compound; system; theory; remark; result
4-atom Re cluster on the hydroxylated α-Al2O3(0001) surface (bridging OH density 15.3 nm⁻²); lowest-energy isomer identified, without surface reaction; r2SCAN+rVV10; this method missed its lab check; "binding energy per atom against isolated adatoms (positive if bound) 2.92 eV; energy per atom relative to the bulk metal 4.25 eV; binding energy per atom against free atoms (positive if bound) 3.71 eV; energy to split into adsorbed clusters of 2 and 2 atoms 5.10 eV"
2-atom Mg cluster on bare W-terminated WC(0001); lowest-energy isomer identified, without surface reaction; DFT (PBEsol); the same calculation in r2SCAN+rVV10 missed its lab check; "binding energy per atom against isolated adatoms (positive if bound) 0.13 eV; energy to detach one atom as an isolated adatom 0.26 eV; energy per atom relative to the bulk metal -0.23 eV; binding energy per atom against free atoms (positive if bound) 1.95 eV"
Pd_n cluster (n = 5) adsorbed on a 1T-phase HfS2 monolayer; lowest-energy isomer identified, without surface reaction; rev-vdW-DF2; the same calculation in r2SCAN+rVV10 missed its lab check; "binding energy per atom against isolated adatoms (positive if bound) -0.23 eV; energy to detach one atom as an isolated adatom -0.06 eV; energy per atom relative to the bulk metal 0.85 eV; binding energy per atom against free atoms (positive if bound) 3.17 eV"
cluster of 2 Zn atoms on the bare TaC(100) surface; lowest-energy isomer identified, without surface reaction; DFT (PBEsol); the same calculation in r2SCAN+rVV10 missed its lab check; "binding energy per atom against isolated adatoms (positive if bound) 0.30 eV; energy to detach one atom as an isolated adatom 0.61 eV; energy per atom relative to the bulk metal 0.62 eV; binding energy per atom against free atoms (positive if bound) 0.96 eV"
titanium cluster (n = 5) on a monolayer MoTe2 support; lowest-energy isomer identified, without surface reaction; rev-vdW-DF2; the same calculation in r2SCAN+rVV10 missed its lab check; "binding energy per atom against isolated adatoms (positive if bound) 1.47 eV; energy per atom relative to the bulk metal 1.90 eV; binding energy per atom against free atoms (positive if bound) 3.49 eV; energy to split into adsorbed clusters of 3 and 2 atoms 2.66 eV"
cluster of 2 nickel atoms on the bare (001) face of C54 TiSi2; putative ground state, reactive adsorption included; RPBE; "the same calculation in r2SCAN+rVV10 missed its lab check; may include a change of the surface itself; it reacts with the surface, and a lower structure may well be missing; the thin slab distorts; the surface is metastable, as it has a lower form"; binding energy per atom against isolated adatoms (positive if bound) 0.08 eV
5-atom Zn nucleus on a Mo(110) substrate; lowest-energy isomer identified, without surface reaction; DFT (PBEsol); the same calculation in r2SCAN+rVV10 missed its lab check; "binding energy per atom against isolated adatoms (positive if bound) 0.22 eV; energy to detach one atom as an isolated adatom 0.36 eV; energy per atom relative to the bulk metal -0.46 eV; binding energy per atom against free atoms (positive if bound) 2.05 eV; energy to split into adsorbed clusters of 3 and 2 atoms 0.44 eV"
indium cluster (n = 4) on a monolayer MoSe2 support; lowest-energy isomer identified, without surface reaction; DFT (PBEsol); the same calculation in r2SCAN+rVV10 missed its lab check; "binding energy per atom against isolated adatoms (positive if bound) 0.61 eV; energy to detach one atom as an isolated adatom 1.31 eV; binding energy per atom against free atoms (positive if bound) 1.82 eV; energy to split into adsorbed clusters of 2 and 2 atoms 1.70 eV"
a 3-atom Sb cluster on monolayer 1T-PtSe2; lowest form found, unreacted with the surface; r2SCAN+rVV10; "this method missed its lab check; the intact adatom is only metastable"; "binding energy per atom against isolated adatoms (positive if bound) 1.41 eV; energy to detach one atom as an isolated adatom 2.11 eV"
2-atom Sb nucleus on an Ag(111) substrate; lowest-energy isomer identified, without surface reaction; DFT (PBEsol); the same calculation in r2SCAN+rVV10 missed its lab check; "binding energy per atom against isolated adatoms (positive if bound) 0.24 eV; energy to detach one atom as an isolated adatom 0.48 eV; binding energy per atom against free atoms (positive if bound) 3.23 eV"
Sn6 supported on 4H-SiC(0001) with one H bonded to every surface Si atom; lowest-energy isomer identified, without surface reaction; HSE06+D3(BJ)//r2SCAN+rVV10; the same calculation in r2SCAN+rVV10 missed its lab check; "binding energy per atom against isolated adatoms (positive if bound) 2.12 eV; binding energy per atom against free atoms (positive if bound) 2.78 eV; energy to split into adsorbed clusters of 4 and 2 atoms 3.58 eV"
a 6-atom Ag cluster on α-cristobalite SiO2(101) with 2.4 OSiMe3 and 2.4 OH per nm²; lowest form found, unreacted with the surface; rev-vdW-DF2; "the same calculation in r2SCAN+rVV10 missed its lab check; an atom lies within the surface; may include a change of the surface itself; includes the cost of raising sunken adatoms to the surface"; binding energy per atom against isolated adatoms (positive if bound) 1.28 eV